Calculations on PtHg4 (space group Im-3m) with r²SCAN yield a r2SCAN plasma frequency of 3.32 eV, a ρph(77 K) from Ziman's formula with r2SCAN of 4.79 uOhm cm, a temperature coefficient of the phonon-limited resistivity at 300 K in r2SCAN of 0.339 % per K, an electron transport lifetime τtr at 300 K (Drude model, r2SCAN) of 21.5 fs, a ρ_max/ρ_min over crystal directions in r2SCAN of 1 and a phonon-limited resistivity at 300 K along the most conductive direction (r2SCAN) of 20.66 uOhm cm. With r²SCAN, we obtain for B2 PdCu a r2SCAN plasma frequency of 5.99 eV, a r2SCAN resistivity of a square wire of width 8 nm at 300 K of 21.6 uOhm cm, a ρph(77 K) from Ziman's formula with r2SCAN of 0.62 uOhm cm, a temperature coefficient of the phonon-limited resistivity at 300 K in r2SCAN of 0.36 % per K, an electron transport lifetime τtr at 300 K (Drude model, r2SCAN) of 36.7 fs and a ρ_max/ρ_min over crystal directions in r2SCAN of 1. With r²SCAN, we obtain for tetragonal Ba2PtH4 (space group I4/mmm) a r2SCAN plasma frequency of 3.09 eV, a r2SCAN resistivity of a square wire of width 8 nm at 300 K of 52.0 uOhm cm, a ρph(77 K) from Ziman's formula with r2SCAN of 6.14 uOhm cm, a temperature coefficient of the phonon-limited resistivity at 300 K in r2SCAN of 0.42 % per K, an electron transport lifetime τtr at 300 K (Drude model, r2SCAN) of 15.3 fs and a ρ_max/ρ_min over crystal directions in r2SCAN of 2.53. Calculations on inverse perovskite La3InN with r²SCAN yield a r2SCAN plasma frequency of 3.08 eV, a r2SCAN resistivity of a square wire of width 8 nm at 300 K of 58.2 uOhm cm, a ρph(77 K) from Ziman's formula with r2SCAN of 6.86 uOhm cm, a temperature coefficient of the phonon-limited resistivity at 300 K in r2SCAN of 0.37 % per K, an electron transport lifetime τtr at 300 K (Drude model, r2SCAN) of 12.8 fs and a ρ_max/ρ_min over crystal directions in r2SCAN of 1. Calculations on rhombohedral Y2NS (space group R-3m) with r²SCAN yield a r2SCAN plasma frequency of 4.50 eV, a r2SCAN resistivity of a square wire of width 8 nm at 300 K of 47.8 uOhm cm, a ρph(77 K) from Ziman's formula with r2SCAN of 3.10 uOhm cm, a temperature coefficient of the phonon-limited resistivity at 300 K in r2SCAN of 0.404 % per K, an electron transport lifetime τtr at 300 K (Drude model, r2SCAN) of 7.7 fs and a ρ_max/ρ_min over crystal directions in r2SCAN of 1.3. Calculations on hexagonal LaCuSi (space group P6_3/mmc) with r²SCAN yield a r2SCAN plasma frequency of 2.37 eV, a r2SCAN resistivity of a square wire of width 8 nm at 300 K of 67.4 uOhm cm, a ρph(77 K) from Ziman's formula with r2SCAN of 7.75 uOhm cm, a temperature coefficient of the phonon-limited resistivity at 300 K in r2SCAN of 0.36 % per K, an electron transport lifetime τtr at 300 K (Drude model, r2SCAN) of 17.9 fs and a ρ_max/ρ_min over crystal directions in r2SCAN of 3.79. Calculations on tetragonal Li2PdH2 (space group I4/mmm) with r²SCAN yield a r2SCAN plasma frequency of 3.25 eV, a r2SCAN resistivity of a square wire of width 8 nm at 300 K of 26.5 uOhm cm, a ρph(77 K) from Ziman's formula with r2SCAN of 0.79 uOhm cm, a temperature coefficient of the phonon-limited resistivity at 300 K in r2SCAN of 0.56 % per K, an electron transport lifetime τtr at 300 K (Drude model, r2SCAN) of 42.7 fs and a resistivity anisotropy ρ_max/ρ_min of 18.30. With r²SCAN, we obtain for hexagonal Lu3NiGa5 (space group P-62m) a r2SCAN plasma frequency of 3.04 eV, a ρph(77 K) from Ziman's formula with r2SCAN of 4.51 uOhm cm, a temperature coefficient of the phonon-limited resistivity at 300 K in r2SCAN of 0.36 % per K, an electron transport lifetime τtr at 300 K (Drude model, r2SCAN) of 18.9 fs, a ρ_max/ρ_min over crystal directions in r2SCAN of 1.16 and a phonon-limited resistivity at 300 K along the most conductive direction (r2SCAN) of 25.28 uOhm cm.